perite (BiPbO2Cl), (110) face, slab thickness = 10.2 Å by DFT-LDA => γ_surf 0.58 J/m^2
Au3Ag3Al2 (P-62m), (10-10) surface, 6.3 Å film by MS-PBEl (remark: doubtful: it includes the strain energy of another functional's geometry) => γ_surf 1.12 J/m^2
In-Bi compound In4Bi (C2/m), (010) face, slab thickness = 9.4 Å by r2SCAN meta-GGA (remark: doubtful: it includes the strain energy of another functional's geometry) => γ_surf 0.34 J/m^2
cadmium mercury zinc telluride CdHg2Zn2Te5 (I-4m2), (100) face, slab thickness = 6.7 Å by HSE06 hybrid DFT => γ_surf 0.22 J/m^2
V4Cr2Mn3 (P-3m1), (10-11) surface, 12.6 Å film by HSEsol (remark: doubtful: it includes the strain energy of another functional's geometry) => γ_surf 3.71 J/m^2
cobalt zinc silicide Co2ZnSi (Fm-3m), (110) face, slab thickness = 5.9 Å by GGA-PBEsol => γ_surf 1.97 J/m^2
Y-Zr-Zn compound YZr2Zn (P4mm), (110) face, slab thickness = 7.0 Å by HSE06 hybrid DFT (remark: doubtful: it includes the strain energy of another functional's geometry) => γ_surf 1.31 J/m^2
Pd-Ag-Sn compound Pd3Ag2Sn (Cmmm), (010) face, slab thickness = 18.4 Å by HSE06 hybrid DFT (remark: doubtful: it includes the strain energy of another functional's geometry) => γ_surf 1.03 J/m^2
rubidium barium bromide RbBaBr3 (Pmmn), (100) face, slab thickness = 9.8 Å by vdW-DF3-opt2 (remark: doubtful: it includes the strain energy of another functional's geometry) => γ_surf 0.30 J/m^2
Ta-Rh-Al compound TaRh4Al5 (P4/mmm), (110) face, slab thickness = 4.2 Å by HSE06 hybrid DFT (remark: doubtful: it includes the strain energy of another functional's geometry) => γ_surf 2.10 J/m^2
gallium germanide Ga5Ge (Cmmm), (010) face, slab thickness = 6.0 Å by PET-MAD-S 1.6 (machine-learned potential) => γ_surf 0.51 J/m^2
(11-20) Zr2SbP surface (P6_3/mmc), slab thickness = 5.7 Å by SevenNet-l3i5 (machine-learned potential) => γ_surf 1.43 J/m^2
calcium yttrium gold germanide CaYAuGe (F-43m), (110) face, slab thickness = 5.0 Å by r2SCAN meta-GGA => γ_surf 0.76 J/m^2
scandium ruthenium nickel silicide ScRuNiSi2 (I-4m2), (100) face, slab thickness = 9.6 Å by r2SCAN meta-GGA => γ_surf 2.25 J/m^2
scandium indium nitride ScIn2N3 (P-3m1), (10-10) face, slab thickness = 11.3 Å by GGA-PBEsol => γ_surf 2.61 J/m^2
iridium indium oxide IrInO4 (P2/c), (001) face, slab thickness = 10.6 Å by SCAN+rVV10 (remark: doubtful: it includes the strain energy of another functional's geometry) => γ_surf 1.58 J/m^2
strontium aluminum tin germanide Sr3Al2SnGe (Imm2), (100) face, slab thickness = 10.8 Å by SevenNet-0 (machine-learned potential) => γ_surf 0.64 J/m^2
Sc-Pt-Sn compound Sc5Pt4Sn (P4/mmm), (110) face, slab thickness = 9.2 Å by DFT-LDA (remark: doubtful: it includes the strain energy of another functional's geometry) => γ_surf 1.41 J/m^2
cesium vanadium selenide CsVSe2 (C2/c), (001) face, slab thickness = 10.6 Å by r²SCAN+rVV10 (remark: doubtful: it includes the strain energy of another functional's geometry) => γ_surf 0.55 J/m^2
Ba-La-Au compound Ba2LaAu (P4mm), (110) face, slab thickness = 13.8 Å by BEEF-vdW (remark: doubtful: it includes the strain energy of another functional's geometry) => γ_surf 0.44 J/m^2
CoPt2Ni2 (R3m), (11-20) surface, 5.3 Å film by MACE-MPA-0 (machine-learned potential) => γ_surf 2.06 J/m^2
La5IrGa2 (Pbam), (100) surface, 19.8 Å film by HSE06 hybrid DFT (remark: doubtful: it includes the strain energy of another functional's geometry) => γ_surf 0.71 J/m^2
Pd-Ni compound PdNi3 (C2/m), (010) face, slab thickness = 5.2 Å by GGA-PBEsol => γ_surf 2.38 J/m^2
calcium copper silicide CaCu2Si (R-3m), (11-20) face, slab thickness = 4.1 Å by r2SCAN meta-GGA => γ_surf 1.17 J/m^2